First-principles data

## rock-salt YN (space group Fm-3m), Zr substituting for Y, 1 in 27
PET-OMat-S (machine-learned potential) results
substitutional energy: -0.5 eV

## Mg1 O4 Ti2 (space group #160), N_O (site 4 of 4), 1/16 substitution
r2SCAN results
substitutional energy: 2.3 eV

## L10 CoPt, Y_Pt, 1/16 substitution
HSE06 results
substitutional energy: 0.1 eV

## Au1 I4 Na1 O12 (space group #1), Mo_I (site 2 of 4), 1/8 substitution
r2SCAN results
substitutional energy: -5.3 eV

## Cl1 H2 Li1 O1 (space group #51), S_Cl, 1/8 substitution
r2SCAN+rVV10 results
substitutional energy: 3.2 eV

## dihafnium silicide (space group #140), Pt_Hf, 1/16 substitution
HSE06 results
substitutional energy: 0.8 eV

## Ge3 Sc5 (space group #193), Ru_Ge, 1/12 substitution
PBEsol results
substitutional energy: 1.7 eV

## Cu1 Pd3 Se6 (space group #146), C_Se (site 1 of 2), 1/24 substitution
PET-OMat-S (machine-learned potential) results
substitutional energy: 3.8 eV

## Ba2 O9 Ta5 (space group #123), N_O (site 1 of 4), 1/18 substitution
r2SCAN results
substitutional energy: 1.7 eV

## Sc2GeSb2Te7 (space group P-3m1), Bi substituting for Te (next to 3 Sc), 1 in 21
PET-OMat-S (machine-learned potential) results
remark: doubtful: it includes the strain energy of another functional's geometry
substitutional energy: 2.0 eV

## Ag1 Bi1 S4 Sn1 (space group #74), Ga_Sn, 1/4 substitution
r2SCAN+D3(BJ)-ATM results
substitutional energy: 0.3 eV

## Cu3AsS4 (space group P-43m), Mo substituting for Cu, 1 in 12
MS-PBEl results
remark: doubtful: it includes the strain energy of another functional's geometry
substitutional energy: 0.1 eV